First-principles data

InGaZnO<sub>4</sub> with an amorphous structure, O vacancy (charge +1; the missing O was bonded to 3 In and 1 Zn; nearest metals Zn at 1.8 Å, In at 2.2 Å, In at 2.4 Å, In at 2.5 Å and Zn at 3.0 Å)
functional: LAK on r2SCAN geometries
remark: not checked against measurements; a learned potential made the glass; this form is never the stable one in HSE06
standard deviation of the complete electron paramagnetic resonance line shape from hyperfine coupling to indium, gallium and hydrogen nuclei: 60.1 mT
second-moment width √M<sub>2</sub> of the full In, Ga and H ESR hyperfine envelope omitting the nucleus with the largest share of M<sub>2</sub>: 10.4 mT
spin-density participation ratio normalised to a cell of about 170 atoms: 0.065